DFT results

Task: estimate the DFT-r2SCAN result for orthorhombic ordered NaMg₀.₅Zn₀.₅BN₂ (C222, No. 21).
Answer: E_form -0.62 eV per atom

Q: What does DFT-HSE06 give for IrCoSi2 (Pmn21) (remark: doubtful: it includes the strain energy of another functional's geometry)?
A: The E_form is -0.58 eV per atom.

Q: What does PET-OMAD-S (machine-learned potential) give for triclinic Al1 Ga1 Se3 Te1 Zn1 (P1, No. 1)?
A: The E_form is -0.61 eV per atom.

Q: What does DFT-PBEsol give for hexagonal Cu₃Sb (copper antimonide) (P6₃/mmc, No. 194)?
A: The E_form is 0.06 eV per atom.
Measurements on Cu3Sb (phase not stated) find a formation enthalpy of -2.5 kcal/mol, or -0.0271 eV/atom (298 K).

Task: estimate the DFT-PBEsol result for monoclinic Ni₄LiSb (nickel lithium antimonide) (C2/m, No. 12).
Answer: E_form -0.16 eV per atom

Task: estimate the r2SCAN-L result for cubic intermetallic Pt₂AgSn (Fm3̄m, No. 225).
Answer: E_form -0.22 eV per atom

Q: What does rVV10 give for trigonal Pt1 S1 Se3 Zr1 (P3m1, No. 156)?
A: The E_form is -0.93 eV per atom.

Q: What does r2SCAN+rVV10+SOC give for orthorhombic InGa₂Sb₃ (indium gallium antimonide) (C222, No. 21) (remark: doubtful: it includes the strain energy of another functional's geometry)?
A: The E_form is -0.19 eV per atom.